Calculated properties

DFT (r2SCAN) predicts that Ti3TaC [Pm-3m] has a formation energy of -0.32 eV/atom.
vdW-DF3-opt2 predicts that Hf2ZrS4Te2 [P3m1] has a formation energy of -1.43 eV/atom.